formula & space group & method & cell volume per atom [Å3/atom] \\
\hline
Co5Pd2 & C2/m, no. 12 & DFT (PBEsol) & 12 \\